Simulation summary

Q: What does DFT-r2SCAN give for orthorhombic Ca2PrRh in Cmcm?
A: The density is 4.36 g/cm³, the energy above the lowest-energy combination of other phases is 10 meV atom⁻¹ and the electronic density of states at the Fermi level N(E_F) is 0.47 per eV per atom.

Q: What does r2SCAN+rVV10 give for tetragonal In2SeS2 in I41md?
A: The density is 4.10 g/cm³, the energy above the lowest-energy combination of other phases is 70 meV atom⁻¹ and the cohesive energy is 3.50 eV atom⁻¹.